Simulation summary

## tin germanide (Sn3Ge5) [P-43m, cubic]
PET-MAD-S 1.6 (machine-learned potential) results
volume: 27.5 Å³/atom

## Pt4Si3Ge [Pm, monoclinic]
HISS+SOC results
density of states within about 0.2 eV of the Fermi level: 0.206 states/eV per atom

## L12 Mn3Ge [Pm-3m, cubic], uniaxial [001] strain of +2.4%, laterally clamped
HSE06 results
remark: doubtful; without LO-TO splitting
highest zone-center phonon: 221 cm-1

## intermetallic BaZnInSn [R3m, rhombohedral]
r2SCAN results
density: 5.965 g/cm³
mean distance to the nearest neighbour: 3.001 Å
lattice constant a: 4.697 Å
lattice constant c: 19.07 Å
mean distance from the Zn site to its 6 nearest neighbours: 3.087 Å

## indium platinum telluride (InPt2Te3) [P-3m1, trigonal]
PET-MAD-S 1.6 (machine-learned potential) results
remark: without LO-TO splitting
highest zone-center phonon: 141 cm-1

## CsVOBrCl3 [P1], -2% biaxial strain in the (100) plane
PBEsol results
volume: 27.6 Å³/atom

## In2AlNAs2 [Cm, monoclinic]
PBEsol results
remark: without LO-TO splitting
highest zone-center phonon: 665 cm-1

## Li2SnGeS4 [I-42m, tetragonal]
r2SCAN results
formation energy: -0.88 eV/atom